First-principles data

We ran r2SCAN+rVV10 on polar orthorhombic (Pca21) Hf0.5Zr0.5O2 with Ga on 12.5% of the cation sites and compensating vacancies on 3.12% of the O sites (coherent with the (111) plane of the polar phase at 0% biaxial strain, in its own most stable orientation, one SQS supercell (Hf14Zr14Ga4O62)) and found that its effective coordination number of Ga is 5.1, its mean bond length of Ga is 1.961 Å, its effective coordination number of Hf is 6.4, its mean bond length of Hf is 2.117 Å, its effective coordination number of Zr is 6.4 and its mean bond length of Zr is 2.131 Å.
We ran RPBE on r2SCAN+rVV10 geometries on one strontium atom on free-standing monolayer 1H-MoSe2 with one molybdenum vacancy (remark: not checked against measurements; leaving the opening costs more) and found that its barrier to pass through the sheet from its deepest site is 1.41 eV.